Calculated properties

PBEsol run on barium strontium oxide (Ba₃SrO₃) (#160) finished: E_form = -2.17 eV per atom
PBEsol run on tungsten vanadium carbide (W₂V₃C₅) (#187) finished: atomic volume = 9.6 Å³/atom
rVV10 run on ZrSn2SSe5 (P3m1) finished: E_form = -0.67 eV per atom
r²SCAN run on cesium sodium aluminum hydride (Cs₂NaAlH₆) (#225) finished: ρ = 3.371 g/cm3, nearest-neighbor distance averaged over all atoms = 2.116 Å, a-axis lattice constant = 8.591 Å, mean interatomic distance between cesium and its 12 nearest neighbouring atoms = 3.058 Å
MS2 run on Mg2LuAg (F-43m) finished: atomic volume = 21.0 Å³/atom
PBEsol run on Hg₅SeTe₄ (#44) finished: K_0 = 43 GPa
HSE06 run on MoWSi₂C₄ (#156) finished: K_0 = 248 GPa
LDA run on Ag₂SiSn (#123), on the lattice of Ag2GaSn finished: D(E) averaged from about 0.2 eV below to about 0.2 eV above E_F = 0.354 states/eV per atom
HSE12 run on vanadium molybdenum oxide (V₂MoO₈) (#35), +2% biaxial strain in the (001) plane, other dimensions held finished: theoretical direct gap E_g,dir = 2.972 eV
r²SCAN+SOC run on intermetallic CuPtAl₂ (#47) finished: atomic volume = 13.7 Å³/atom
r²SCAN run on In₂SeBrCl₃ (#42) finished: reciprocal of the direction-averaged inverse hole effective mass = 0.462 m_e, maximum zone-centre phonon frequency ω_max of the modelled cell = 244.8 1/cm, ΔH_mix relative to In₂SeCl₄ (I4/mmm) and In₂SeBr₄ (I4/mmm) = 2.039 meV per atom
PET-OMat-S+D3(BJ) (machine-learned potential) run on scandium triiodide (ScI₃) (#148) finished: lowest optical-branch frequency at the BZ center (negative for an imaginary mode) = 46.22 1/cm